DFT results

SrPd2GeP (I4mm) / PBEsol+DMFT / highest long-lived on-site d-electron moment in the paramagnetic (PM) phase: 0.010 Bohr magnetons / largest instantaneous d-shell magnetic moment: 0.704 Bohr magnetons / quasiparticle mass renormalisation: 1.016
MnP-type PdSi (Pnma), -2.4% biaxial strain in the (100) plane / PBEsol+DMFT / highest long-lived on-site d-electron moment in the paramagnetic (PM) phase: 0.007 Bohr magnetons / largest instantaneous d-shell magnetic moment: 0.776 Bohr magnetons / quasiparticle mass renormalisation: 1.011
Ni2GeO4 (Fd-3m), at 4 GPa / PBEsol+DMFT / highest long-lived on-site d-electron moment in the paramagnetic (PM) phase: 1.869 Bohr magnetons / largest instantaneous d-shell magnetic moment: 1.904 Bohr magnetons
tetragonal CaGa6Ni (P4/mmm) / PBEsol+DMFT / highest long-lived on-site d-electron moment in the paramagnetic (PM) phase: 0.031 Bohr magnetons / largest instantaneous d-shell magnetic moment: 0.958 Bohr magnetons / quasiparticle mass renormalisation: 1.031
trigonal Ni2Sn3 (P-3m1), fixed Ni2In3 cell / PBEsol+DMFT / highest long-lived on-site d-electron moment in the paramagnetic (PM) phase: 0.037 Bohr magnetons / largest instantaneous d-shell magnetic moment: 0.923 Bohr magnetons / quasiparticle mass renormalisation: 1.125
orthorhombic S3Ti (Cmcm), +1.5% biaxial strain in (010), no Poisson relaxation / PBEsol+DMFT / highest long-lived on-site d-electron moment in the paramagnetic (PM) phase: 0.012 Bohr magnetons / largest instantaneous d-shell magnetic moment: 1.480 Bohr magnetons
rhombohedral In2Pd3S2 (R-3m) / PBEsol+DMFT / highest long-lived on-site d-electron moment in the paramagnetic (PM) phase: 0.038 Bohr magnetons / largest instantaneous d-shell magnetic moment: 0.788 Bohr magnetons / quasiparticle mass renormalisation: 1.034
cubic ordered RuGe0.5Si0.5 (Fm-3m) / PBEsol+DMFT / highest long-lived on-site d-electron moment in the paramagnetic (PM) phase: 0.029 Bohr magnetons / largest instantaneous d-shell magnetic moment: 1.423 Bohr magnetons / quasiparticle mass renormalisation: 1.069
orthorhombic NiSi2 (Pnnm) / PBEsol+DMFT / highest long-lived on-site d-electron moment in the paramagnetic (PM) phase: 0.000 Bohr magnetons / largest instantaneous d-shell magnetic moment: 0.975 Bohr magnetons / quasiparticle mass renormalisation: 1.067
cubic MoV (Fd-3m) / PBEsol+DMFT / highest long-lived on-site d-electron moment in the paramagnetic (PM) phase: 0.191 Bohr magnetons / largest instantaneous d-shell magnetic moment: 1.875 Bohr magnetons / quasiparticle mass renormalisation: 1.209
tetragonal CuPd2 (I4/mmm) / PBEsol+DMFT / highest long-lived on-site d-electron moment in the paramagnetic (PM) phase: 0.066 Bohr magnetons / largest instantaneous d-shell magnetic moment: 0.638 Bohr magnetons / quasiparticle mass renormalisation: 1.090
tetragonal Al2Ni3Si (P4/mmm) / PBEsol+DMFT / highest long-lived on-site d-electron moment in the paramagnetic (PM) phase: 0.027 Bohr magnetons / largest instantaneous d-shell magnetic moment: 0.936 Bohr magnetons / quasiparticle mass renormalisation: 1.120
hexagonal Mn2N (P63/mmc) / PBEsol+DMFT / highest long-lived on-site d-electron moment in the paramagnetic (PM) phase: 0.391 Bohr magnetons / largest instantaneous d-shell magnetic moment: 2.033 Bohr magnetons / quasiparticle mass renormalisation: 1.525
rhombohedral C2NbTa2 (R-3m) / PBEsol+DMFT / highest long-lived on-site d-electron moment in the paramagnetic (PM) phase: 0.042 Bohr magnetons / largest instantaneous d-shell magnetic moment: 1.661 Bohr magnetons / quasiparticle mass renormalisation: 1.013
orthorhombic AlGeNb2Si (Imm2) / PBEsol+DMFT / highest long-lived on-site d-electron moment in the paramagnetic (PM) phase: 0.112 Bohr magnetons / largest instantaneous d-shell magnetic moment: 1.743 Bohr magnetons / quasiparticle mass renormalisation: 1.097
tetragonal Au4PtRh4 (I4/mmm) / PBEsol+DMFT / highest long-lived on-site d-electron moment in the paramagnetic (PM) phase: 0.338 Bohr magnetons / largest instantaneous d-shell magnetic moment: 1.298 Bohr magnetons / quasiparticle mass renormalisation: 1.342
tetragonal CoIr4Ni (P4/mmm) / PBEsol+DMFT / highest long-lived on-site d-electron moment in the paramagnetic (PM) phase: 0.595 Bohr magnetons / largest instantaneous d-shell magnetic moment: 1.601 Bohr magnetons / quasiparticle mass renormalisation: 1.395
trigonal CdF6InMo (P312) / PBEsol+DMFT / highest long-lived on-site d-electron moment in the paramagnetic (PM) phase: 2.874 Bohr magnetons / largest instantaneous d-shell magnetic moment: 2.969 Bohr magnetons
ZrVBr6 (P-31m), at 4.5 GPa / PBEsol+DMFT / highest long-lived on-site d-electron moment in the paramagnetic (PM) phase: 2.883 Bohr magnetons / largest instantaneous d-shell magnetic moment: 3.034 Bohr magnetons
trigonal Mo2Nb4Ti3 (P-3m1) / PBEsol+DMFT / highest long-lived on-site d-electron moment in the paramagnetic (PM) phase: 0.290 Bohr magnetons / largest instantaneous d-shell magnetic moment: 1.758 Bohr magnetons / quasiparticle mass renormalisation: 1.181
Nb2AuC (R-3m) / PBEsol+DMFT / highest long-lived on-site d-electron moment in the paramagnetic (PM) phase: 0.046 Bohr magnetons / largest instantaneous d-shell magnetic moment: 1.695 Bohr magnetons / quasiparticle mass renormalisation: 1.075
tetragonal Al3Fe4Ge (P4/mmm) / PBEsol+DMFT / highest long-lived on-site d-electron moment in the paramagnetic (PM) phase: 0.541 Bohr magnetons / largest instantaneous d-shell magnetic moment: 1.706 Bohr magnetons / quasiparticle mass renormalisation: 1.606
Hf2ZrRh (P4/mmm) / PBEsol+DMFT / highest long-lived on-site d-electron moment in the paramagnetic (PM) phase: 0.094 Bohr magnetons / largest instantaneous d-shell magnetic moment: 1.231 Bohr magnetons / quasiparticle mass renormalisation: 1.025
Ti7Au (P4/mmm) / PBEsol+DMFT / highest long-lived on-site d-electron moment in the paramagnetic (PM) phase: 0.309 Bohr magnetons / largest instantaneous d-shell magnetic moment: 1.700 Bohr magnetons / quasiparticle mass renormalisation: 1.262
zinc-blende MnTe / PBEsol+DMFT / highest long-lived on-site d-electron moment in the paramagnetic (PM) phase: 4.825 Bohr magnetons / largest instantaneous d-shell magnetic moment: 4.843 Bohr magnetons
monoclinic CoS6V2 (C2/m), fixed MnV2S6 cell / PBEsol+DMFT / highest long-lived on-site d-electron moment in the paramagnetic (PM) phase: 0.313 Bohr magnetons / largest instantaneous d-shell magnetic moment: 1.783 Bohr magnetons / quasiparticle mass renormalisation: 1.360
tetragonal Se2Ti (I41/amd) / PBEsol+DMFT / highest long-lived on-site d-electron moment in the paramagnetic (PM) phase: 0.065 Bohr magnetons / largest instantaneous d-shell magnetic moment: 1.496 Bohr magnetons / quasiparticle mass renormalisation: 1.082
orthorhombic NiPSr2 (Amm2), fixed Ca2NiP cell / PBEsol+DMFT / highest long-lived on-site d-electron moment in the paramagnetic (PM) phase: 0.050 Bohr magnetons / largest instantaneous d-shell magnetic moment: 0.867 Bohr magnetons / quasiparticle mass renormalisation: 1.045
cubic BaMoO3, (001) biaxial strain, ε = +1.2% / PBEsol+DMFT / highest long-lived on-site d-electron moment in the paramagnetic (PM) phase: 0.631 Bohr magnetons / largest instantaneous d-shell magnetic moment: 1.816 Bohr magnetons / quasiparticle mass renormalisation: 1.646
Sn3NbS2Se3 (P3m1) / PBEsol+DMFT / highest long-lived on-site d-electron moment in the paramagnetic (PM) phase: 0.298 Bohr magnetons / largest instantaneous d-shell magnetic moment: 1.815 Bohr magnetons / quasiparticle mass renormalisation: 1.177
Cu3Au-type Pt3Ti, uniaxial strain ε = +1% along [111] / PBEsol+DMFT / highest long-lived on-site d-electron moment in the paramagnetic (PM) phase: 0.101 Bohr magnetons / largest instantaneous d-shell magnetic moment: 1.554 Bohr magnetons / quasiparticle mass renormalisation: 1.077
tetragonal Ge2La2NbTi (P-4m2), +2% biaxial strain in (001), no Poisson relaxation / PBEsol+DMFT / highest long-lived on-site d-electron moment in the paramagnetic (PM) phase: 0.231 Bohr magnetons / largest instantaneous d-shell magnetic moment: 1.768 Bohr magnetons / quasiparticle mass renormalisation: 1.091